Simulation summary

| Crystal | Symmetry | Method | Result |
|---|---|---|---|
| rhombohedral K2P | R-3m | HSE06 with spin-orbit coupling | minimum direct gap minus fundamental gap from HSE06 with spin-orbit coupling 0.19 eV; decrease in the HSE06 bandgap on including SOC 0.02 eV |
| orthorhombic RuO3 | Immm | r2SCAN+rVV10 | magnetic moment 0.09 μB/atom |
| monoclinic Sn2VO5 | P2_1/c | r2SCAN+U+rVV10 | ρ_calc 6.23 g/cm3; energy above the lowest-energy combination of other phases 15 meV/atom |
| orthorhombic NiCu6Sn | Pmmn | r2SCAN | volume per atom 12.8 Å^3/atom |